When Al(CH3)3* on Ru(0001) bearing 3.1 pre-adsorbed N,N′-dimethylacetamidinate (Me-amd) ligands per nm² (1.59 nm² cell, Me-amd: N,N'-dimethylacetamidinate) is calculated with rev-vdW-DF2 (remark: a pose with a barely broken bond is lower; an adsorbed state may be short-lived; it may split as it lands), the Al–C bond distance in the adsorbate is 1.97 angstrom.